Computed values

Ge3≡Ge• dangling bond near the HfO₂/Ge(001) interface, 0.6 Å into the Ge from interface 1, the upper (001) face of Ge against HfO2, total charge +1, reaction: Ge-H → bare Ge + H in a nearby bond by HISS (remark: one path at one site in one model; a route with other bond changes is lower; an end point may not be fully relaxed; may include a change elsewhere in the stack; more than one step, with one saddle converged; not checked against measurements) -> transition-state energy relative to the neutral passivated site and a hole at the Ge valence-band maximum 2.06 eV